[r2SCAN] ordered SnS1.5Se0.25Te0.25 [R3m], neutral missing S atom (VS) (site 2 of 2), 24-atom supercell: theoretical gap between filled and empty levels = 0.000 eV
[HSE06] KLiCrO4(100) slab [I-4], film thickness 5.5 Å: theoretical band gap = 4.7 eV
[EAM (force field)] ZrNiAuAl [P-3m1], (10-10) surface, 3.7 Å film: surface energy = 1.6 J/m2
[HSE12s] Fe2CoPd3(110) slab [P4/mmm], film thickness 5.6 Å (remark: doubtful: the cells may be in different spin or electronic states, so their differences needn't come from the stated change): net moment = 1.7 μB/atom